Within HSE, N on O's site near the interface of amorphous SiO2 on amorphous InGaZnO4 (1.3 Å into the amorphous SiO2 from interface 1, at a site bonded to 2 Si + 1 Zn) (remark: one site in one model; this method missed its lab check) is found to have a defect level (+1/0) above EV of a-InGaZnO4 of 0.97 eV, a depth of the (+1/0) defect level below the conduction band edge of amorphous InGaZnO4 of 1.66 eV, a defect level (+1/0) above EV of a-SiO2 of 1.43 eV, a depth of the (+1/0) defect level below the conduction band edge of amorphous SiO2 of 6.04 eV, a defect level (0/-1) above EV of a-InGaZnO4 of 1.91 eV and a depth of the (0/-1) defect level below the conduction band edge of amorphous InGaZnO4 of 0.71 eV.

Within HISS, Mg_Al defect near the interface between amorphous Al2O3 and the amorphous InGaZnO4 beneath it (4-coordinated site (all O) in amorphous Al2O3, 0.5 Å away from interface 2) (remark: one site in one model; a metastable level in HSE06; not converged with the cell's size; the same calculation in HSE06 missed its lab check) is found to have a defect level (0/-1) above EV of a-InGaZnO4 of 1.52 eV.

substitutional carbon (C_O) with additional fluorine near the a-HfO2/a-InGaZnO4 heterointerface (3.1 angstroms inside the InGaZnO4 (amorphous) from interface 1) was studied in r²SCAN (remark: one site in one model; one charge is only metastable; includes a wider rearrangement of the stack; an unsure charge correction; the same calculation in HSE06 missed its lab check), where its defect level (+5/+3) above EV of a-InGaZnO4 equals 2.89 eV.